| Compound | Space group | System | Theory | Remark | Result |
|---|---|---|---|---|---|
| W at the bcc Mo Σ13 (510)[001] symmetric tilt boundary | - | substituting for Mo 1.6 Å from the boundary plane, one solute atom per 0.76 nm² | r²SCAN | this method missed its lab check | energy change on moving the solute from a substitutional site in bulk Mo to the segregation site 0.03 eV |
| amorphous HfO2 with 6.7 OH per nm² | - | reaction MoCl5 → MoCl4* + Cl* at a full inhibitor layer of butylphosphonic acid (bound by BuPO3H2 + OH* → PC4H10O3* + H2O; 3.3 per nm²), 1.19 nm² cell | rev-vdW-DF2//r2SCAN+rVV10 | not checked against measurements; an unconfirmed saddle; one patch of a glass that a learned potential made | transition-state level, with the zero of energy at the separated reactants 0.66 eV; transition-state energy relative to the adsorbed state 1.19 eV; transition-state energy difference between the inhibited and uninhibited surfaces (inhibited − uninhibited, each at its best site) 2.83 eV |
| CH2CH* → CH2C* + H* on Al/Ni-terminated NiAl(110) | - | - | r2SCAN+rVV10//rev-vdW-DF2 | the same calculation in rev-vdW-DF2 missed its lab check | forward activation barrier from the adsorbed reactant 0.50 eV |
| amorphous 2:3:1 indium-gallium-zinc oxide | - | H atom (neighbours Ga at 1.53 Å (which has 3 O), Ga at 2.10 Å (5 O); nearest O at 2.30 and 2.45 Å) at an O vacancy holding one H (charge -1; as H on metal; the missing O was bonded to 1 In, 2 Ga and 1 Zn; nearest metals Zn at 1.5 Å, Ga at 1.8 Å, Ga at 2.1 Å, Zn at 2.6 Å and In at 3.6 Å) | HSE06 on r2SCAN geometries | such values missed their lab check, which had only other elements; a learned potential made the glass; metals trap two of the electrons, and in HSE06 such forms are almost never as stable as charge +1 | ²H quadrupole coupling C_Q (eQV_zz/h) 0.090 MHz; asymmetry parameter of the nuclear quadrupole interaction 0.24 |
| gaseous SiF3(OMe)⁻ | - | doublet, anion of: trifluoro(methoxy)silane | ωB97X-D3(BJ) | the ion is at best metastable | maximum bond angle θ(F-Si-O) 165 degrees |
| amorphous SiO2 with 4.1 OH per 100 Å² of surface | - | reaction [C2H3O2]* + Ru(tmm)(CO)3 → [C2H3O2]Ru(tmm)(CO)2* + CO (Ru(tmm)(CO)3 = tricarbonyl(trimethylenemethane)ruthenium) at a full inhibitor layer of acetic acid (bound by AcOH + OH* → C2H3O2* + H2O; 3.4 per nm²), less one molecule per cell,, 1.45 nm² cell | r2SCAN+rVV10 | an unconfirmed saddle; one patch of a glass that a learned potential made; the slab has a lower form | transition-state Bader charge of the reacting O atom -1.24 e; transition-state Bader charge of the reacting Ru atom 0.90 e; transition-state Bader charge of the reacting C atom 1.16 e |
| hydroxylated α-Al2O3(0001) slab carrying 15.3 bridging OH groups per square nanometer of surface | - | O atom (in C2H6AlO3; bonded to H, O and Al; donating an H bond to O) of the adsorbed product of the step O-AlMe2* + O3 → O-AlMe(CH2-OOOH)* (earlier: AlMe3 monomer binds at O-H and loses Me as CH4), coverage 0.73 per nm² | PBEsol ΔSCF on r2SCAN+rVV10 geometries | its lab check passed, but had no case like this; the product may have lower forms | O 1s binding energy (referenced to the vacuum level of the adsorbate-free surface, calibrated to one measured line) 537.54 eV; O 1s core-level shift with respect to the substrate line 3.20 eV |
| SiCl4 adsorbed on GaN(10-10), with one F on each top Ga and one H on each top N | - | coverage 1.01 per nm², intact | r2SCAN+rVV10 | at best metastable, as a reacted form is lower in r2SCAN+rVV10 | net Bader charge of the adsorbate 0.03 e; change in vacuum level on adsorption -0.35 eV |
| a 4-layer stack of WS2 in AbA BcB AbA BcB stacking | - | sites lettered from the bottom, anions in capitals | optB86b-vdW | not checked against measurements | ⟨φ⟩_2 − ⟨φ⟩_1 (layer averages of the electrostatic potential at the atoms, numbered from the lowest layer) -48.8 mV; ⟨φ⟩_3 − ⟨φ⟩_2 (layer averages of the electrostatic potential at the atoms, numbered from the lowest layer) 56.5 mV; ⟨φ⟩_4 − ⟨φ⟩_3 (layer averages of the electrostatic potential at the atoms, numbered from the lowest layer) -63.9 mV |
| SnMo6Se8 Chevrel phase | - | r2SCAN structure | PBEsol + Boltzmann transport with a constant relaxation time | the same calculation in r2SCAN missed its lab check on Hall coefficients for a constant mean free path; the mean Hall coefficient's sign depends on the scattering that is assumed | 295 K ordinary Hall coeff. (low field, B along a, − for electrons, + for holes) 2.52 ×10⁻¹⁰ m³/C; 295 K low-field ordinary Hall coefficient (B along c, electrons negative, holes positive) -12.9 ×10⁻¹⁰ m³/C; directionally averaged low-field Hall coefficient R0 at T = 295 K -2.62 ×10⁻¹⁰ m³/C |
| monolayer WSe2 with an adsorbed Al_3 cluster | - | lowest flat-lying form | r2SCAN+rVV10 | - | d_min(Al-Al) in the cluster 2.63 Å; min. distance to a surface selenium atom 2.61 Å; sum of the Bader charges of the cluster atoms 0.83 e; net Hirshfeld spin moment of the cluster 0.7 μB; cluster adhesion energy referenced to the unrelaxed gas-phase cluster in its supported shape (positive means bound) 1.10 eV |
| InGaZnO4 in a low-density amorphous state at 5.24 g/cm³ | - | O atom (bonded to 1 In, 1 Ga and 1 Zn; 3.00 Å from the defect) at an O vacancy (charge +2; the missing O was bonded to 1 In, 1 Ga and 1 Zn; nearest metals Zn at 2.2 Å, Ga at 3.0 Å, Zn at 3.4 Å, In at 3.4 Å and Zn at 3.4 Å) | r²SCAN | such values missed their lab check; a learned potential made the glass; the structure isn't a minimum in HSE06; includes a lasting rearrangement of the glass | ¹⁷O quadrupolar coupling constant C_Q 6.24 MHz; asymmetry parameter of the nuclear quadrupole interaction 0.31 |
| P42/nmc-phase Hf0.5Zr0.5O2 with 6.25% La and 3.12% Ce cation substitution, compensated by vacancies on 1.56% of the O sites | - | stress-free, one quasi-random Zr15Hf14La2CeO63 cell | PBEsol | not checked against measurements | orientationally averaged ε∞ 5.45 |
| P-adsorbed IrSi(011) (Si termination, axis order b < a < c) | - | 1.57 nm² cell | rev-vdW-DF2 | the surface itself rearranges | Φ(θ = 16.5 nm⁻²) 4.70 eV; average Bader charge per adsorbate at a coverage of 16.5 nm⁻² -0.07 e |
| O vacancy in amorphous In–Zn–O with a cation ratio In:Zn of 2:1 | - | 168-atom sample no. 4, Fermi level at the conduction band minimum, against ½O2 | HSE06 (relaxed in HSE06) | a learned potential made the glass; not checked against measurements | minimum formation energy among the sites for charge +2 1.29 eV; minimum formation energy among the sites for charge 0 2.48 eV |
| [Fe(CH5N)(H2O)5]3+ (solvent: water) | - | octahedral, sextet, ligand bound by 1 amine N; ligand, in any protonation state: methylamine | ωB97M-V/SMD//B3LYP-D4 with no outer waters | - | orbital energy of the HOMO -11.437 eV; LUMO eigenvalue (state may have diffuse character) -2.494 eV; continuum solvation energy -1895.2 kJ mol⁻¹; electric dipole moment with respect to the center of mass 1.83 D |
| gaseous MoHCl3⁻ | - | quartet, anion of: trichlorohydridomolybdenum | ωB97M-V//ωB97X-D3(BJ) | the doublet is spin-contaminated, so the true gap may differ much | ΔEel(quartet → doublet) 0.49 eV |
| anatase-type TiO2 with Ti-site co-doping by 1 Al and 1 Ta per 16 formula units | - | lowest arrangement found, stress-free, space group Pmm2, the ideal anatase cell's axes a ≤ b, single domain at 0 K and fixed strain | r2SCAN+rVV10 with PBEsol's Born charges and ε∞ | this method missed its lab check | b-axis large-signal dielectric constant κ for a ±1 MV/cm field swing 49.8; field-induced polarization along b at 1 MV/cm 4.32 μC/cm2; energy storage density at 1 MV/cm along b 2.15 J/cm³ |
| Ir | Fm-3m | in tension along [111], other stresses relaxed | r²SCAN | - | dilatation at 1% applied strain in tension 0.6 %; dilatation at 2.5% applied strain in tension 1.5 %; dilatation at 5% applied strain in tension 3.2 %; dilatation at 7.5% applied strain in tension 4.9 % |
| an isolated pair of neutral Co and Tl atoms | - | lowest electronic state found, relative to the separate atoms | scalar-relativistic PBE0 | not checked against measurements; lacks spin-orbit coupling, which matters here | interaction potential at an internuclear distance of 1 Å 183.1 eV; interaction potential at an internuclear distance of 1.1 Å 118.6 eV; interaction potential at an internuclear distance of 1.2 Å 77.56 eV; interaction potential at an internuclear distance of 1.3 Å 50.48 eV; interaction potential at an internuclear distance of 1.4 Å 32.79 eV; interaction potential at an internuclear distance of 1.5 Å 21.28 eV |
| near-interfacial V_O defect containing 2 added H atoms, a-Al2O3 on a-InGaZn4O7 | - | 0.7 Å into the amorphous Al2O3 from interface 1 | HISS | one site in one model; a metastable level in HSE06; the same calculation in HSE06 missed its lab check | (+1/0) charge transition level above the a-InGaZn4O7 VBM 0.71 eV |
| atomic Ru adsorbed on Ru(0001) | - | - | rev-vdW-DF2 | - | shortest Ru_ads–Ru_surf distance 2.38 Å |
| polar Pca2₁ phase of ZrO2 with 6.25 cat.% Y and compensating vacancies on 1.56% of O sites | - | (001) film at +2% biaxial strain, one quasi-random Zr30Y2O63 cell, uniform polarization reversal with the polar and spacer layers swapping roles | r2SCAN+rVV10 | the band's highest image may be no saddle | saddle-point volume per cation site 35.41 Å3; theoretical bandgap (at the transition state) 3.83 eV |
| β-Si3N4 | P63/m | C on N's site, charge +1, C3 symmetry | r²SCAN | - | C–N bond length at the defect 1.729 Å; total spin magnetic moment 0 μB |
| first transition state in the aqueous cleavage of the Si-Si bond of SiH3-SiH3 (a cluster model of silicon) by H2F3⁻ | - | 3 further explicit waters, etchant at 1 mol/L, associative path; at this point: Si-F forms and 2 H transfers | B3LYP-D4/C-PCM | - | silicon–silicon separation along the bond to the leaving group 2.404 Å; magnitude of the imaginary frequency ν‡ 136 cm⁻¹; forming Si–F bond distance 2.154 Å; ∠(forming bond, bond to LG) 179 degrees |
| cleavage of the In–O bond by HBr in water for the In(OH)2(H2O)-OIn(OH)2(H2O) cluster model of In2O3 | - | 3 further explicit waters, etchant at 1 mol/L, its parts already together, a path on which the metal first binds the new group | ωB97M-V/SMD//B3LYP-D4 | this method missed its lab check; a structure keeps a stray imaginary mode; the metal has fewer neighbors than in many solids, so may react far more easily than its film; the metal may hold too few waters; ωB97M-V's barriers on metals are below measured ones; forms with a further bridge, which can be much lower, were left out | free energy of activation ΔG_act (25 °C, max. rise from reactants or any prior minimum) 34.8 kJ mol⁻¹; log10(k_Eyring/s⁻¹) per bond at 25 °C with 1 mol/L pre-associated etchant 6.7 |
| gas-phase ion-pair formation e⁻ + Si(tBu)Cl3 → Si(tBu)Cl2⁺ + Cl⁻ + e⁻ | - | - | PBE0-D3(BJ)//ωB97X-D3(BJ) | not checked against measurements | Eth (thermochemical, 0 K) 8.22 eV |
| the reaction PF* → F* + P* on Si-terminated Mo3Si(110) | - | - | optB88-vdW//rev-vdW-DF2 | not checked against measurements | reaction energy relative to isolated adsorbed species, without coadsorbate interactions -1.27 eV |
| CaRh2Ge2 | I4/mmm | (111) top surface, current along [1-10], single crystal with fully diffuse surfaces | r2SCAN + a Boltzmann size-effect model | not checked against measurements; its bulk resistivity comes from a calculation that missed its lab check | resistivity at 295 K for a film thickness of 5 nm 35.2 micro-ohm cm; resistivity at 295 K for a film thickness of 10 nm 26.3 micro-ohm cm; resistivity at 295 K for a film thickness of 20 nm 21.4 micro-ohm cm |
| SiCl2I2* dissociation to SiClI2* + Cl* over the hexagonal MoSi2(10-11) surface with Si termination | - | - | RPBE//rev-vdW-DF2 | not checked against measurements; the surface itself rearranges | reaction energy relative to isolated adsorbed species, without coadsorbate interactions -0.50 eV |
| gas-phase oxidative addition CoCp(CO) + H2 → CoH2Cp(CO) | - | - | transition-state theory with Eckart tunneling on PBE0-D3(BJ)//ωB97X-D3(BJ) | the same calculation in ωB97M-V missed its lab check on rates; needs a change of spin, so may be far slower; overstated, as the saddle lies below the reactants; may be far slower at low pressure; a path in another spin may be far faster | common logarithm of the limiting high-pressure second-order rate constant in cm³/(molecule·s) at 100 °C via the singlet pathway -11.8; common logarithm of the limiting high-pressure second-order rate constant in cm³/(molecule·s) at 200 °C via the singlet pathway -12.1; common logarithm of the limiting high-pressure second-order rate constant in cm³/(molecule·s) at 300 °C via the singlet pathway -12.3; common logarithm of the limiting high-pressure second-order rate constant in cm³/(molecule·s) at 400 °C via the singlet pathway -12.4 |
| P42/nmc Hf0.5Zr0.5O2 containing 1.56% uncompensated V_O per O site | - | clamped to the polar phase's (111) plane at 0% biaxial strain, in its own lowest orientation, one quasi-random Hf16Zr16O63 cell | r²SCAN | not checked against measurements | theoretical bandgap (counting any defect levels) 1.65 eV |